1. TiW2SiC4 (P3m1): DFT-HSE06 (remark: without LO-TO splitting) highest zone-center phonon frequency 762 cm-1
2. marcasite-type FeSe2 (Pnnm): WC (remark: without LO-TO splitting) highest zone-center phonon frequency 310 cm-1
3. rutile-type PdF2 (P42/mnm): WC (remark: without LO-TO splitting) highest zone-center phonon frequency 392 cm-1
4. SnCuPd2 (P4/mmm): optB88-vdW (remark: without LO-TO splitting) highest zone-center phonon frequency 181 cm-1
5. Al3Cu2Lu (P6/mmm): PET-OMat-S (machine-learned potential) (remark: without LO-TO splitting) highest zone-center phonon frequency 464 cm-1
6. Re2WV2 (R-3m): PET-OMat-S (machine-learned potential) (remark: without LO-TO splitting) highest zone-center phonon frequency 279 cm-1
7. YTaPb (P4/nmm): DFT-PBEsol (remark: without LO-TO splitting) highest zone-center phonon frequency 177 cm-1
8. Ag3Co4 (R-3m): SevenNet-l3i5 (machine-learned potential) (remark: without LO-TO splitting) highest zone-center phonon frequency 313 cm-1
9. H-type La2Si2O7, -1.6% uniaxial strain along [010]: DFT-r2SCAN (remark: without LO-TO splitting) highest zone-center phonon frequency 1035 cm-1
10. Cu7Pt5 (Cm): SevenNet-0 (machine-learned potential) (remark: without LO-TO splitting) highest zone-center phonon frequency 226 cm-1
11. MnGe4Se5 (Immm): SevenNet-l3i5 (machine-learned potential) (remark: without LO-TO splitting) highest zone-center phonon frequency 180 cm-1
12. Y2Cr2CSi2 (C2/m): PET-OMat-S (machine-learned potential) (remark: without LO-TO splitting) highest zone-center phonon frequency 637 cm-1
13. Ni2MnCo3Fe2 (Cmmm): DFT (LDA) (remark: not the ground state; doubtful; without LO-TO splitting) highest zone-center phonon frequency 304 cm-1
14. Pd2AlPb (P21/c): DFT-PBEsol (remark: without LO-TO splitting) highest zone-center phonon frequency 351 cm-1
15. Li3PdGa2Al3 (P-62m): DFT-r2SCAN (remark: without LO-TO splitting) highest zone-center phonon frequency 382 cm-1
16. Al4AgLi3O8 (R-3m): SevenNet-0 (machine-learned potential) (remark: without LO-TO splitting) highest zone-center phonon frequency 765 cm-1
17. Ga2CaSe2Te2 (Cccm): DFT-HSE06 (remark: without LO-TO splitting) highest zone-center phonon frequency 271 cm-1
18. W3ReSe7Te (P3m1): HSE06+D3(BJ) (remark: without LO-TO splitting) highest zone-center phonon frequency 328 cm-1
19. Tl3Ru2Ti3 (P-62m): MACE-MPA-0 (machine-learned potential) (remark: without LO-TO splitting) highest zone-center phonon frequency 189 cm-1
20. MgCu3 (Pmmn): EAM (force field) (remark: doubtful: it relaxed to a cell whose proportions differ from the given one's by over 8%; without LO-TO splitting) highest zone-center phonon frequency 320 cm-1
21. NiRb3H6 (Fm-3m): DFT-HSE06 (remark: without LO-TO splitting) highest zone-center phonon frequency 1604 cm-1
22. C5H5Br2N (Pca2_1), at 6 GPa: PET-MAD-S 1.6+D3(BJ) (machine-learned potential) (remark: without LO-TO splitting) highest zone-center phonon frequency 3282 cm-1
23. NbMnGa (P63/mmc): DFT-r2SCAN (remark: doubtful; without LO-TO splitting) highest zone-center phonon frequency 257 cm-1
24. Nb3MoAl2B2 (P3m1): DFT-PBEsol (remark: without LO-TO splitting) highest zone-center phonon frequency 682 cm-1